HfVN2 (P-6m2, #187) by r2SCAN -> volume 10 Å³/atom
CuPt-type InGaAs2 by WC -> volume 26 Å³/atom
Ge7Si (P3m1, #156), -2.25% [11-20] uniaxial strain by GFN1-xTB (tight binding) -> volume 24 Å³/atom
Ga5P2As3 (Imm2), +2% uniaxial strain along [010] by GFN1-xTB (tight binding) -> volume 24 Å³/atom
SnSiO4 (Cmmm) by PBE -> volume 10 Å³/atom
Cd2ZnF6 (Immm), at 6 GPa by rev-vdW-DF2 -> volume 12 Å³/atom
Ti2CN (R-3m, #166), under an applied pressure of 10 GPa by PBEsol -> volume 9 Å³/atom
anti-bixbyite beryllium phosphide by PBEsol -> volume 13 Å³/atom